Formula; Symmetry; Theory; Result
KBaHg6; P-6m2; r2SCAN; "unscreened plasma energy of free electrons 3.80 eV; least unscreened plasma energy over polarisations 3.56 eV; lowest plasmon 2.22 eV; width of clear window above plasmon 0.00 eV; plasmonic quality −ε1/ε2 at 633 nm 0.97; sunlight absorbed by an opaque piece 39 %"
CsP2AtO8; C2/m; r²SCAN shifted to the HSE06 gap; "refractive index at long wavelengths 1.80; electronic permittivity 3.25; refractive index at 589 nm 1.85; birefringence at long wavelengths 0.073; birefringence at 589 nm 0.088; Abbe number 23"
La2CuS4; P2_1/m; r2SCAN; "electrons per atom (filled shells, La 5d) 1.8; electrons per atom (filled shells, La 4f) 0.2; band centre from the Fermi level (filled shells, La 4f) -2.21 eV; electrons per atom (filled shells, Cu 3d) 9.6; band centre from the Fermi level (filled shells, Cu 3d) -2.80 eV; electrons per atom (filled shells, S 3p) 4.6"
La3Re2O10; C2/m; r2SCAN; "mean Bader basin volume (La) 17.9 Å³; mean Bader basin volume (Re) 9.4 Å³; mean Bader basin volume (O) 12.8 Å³"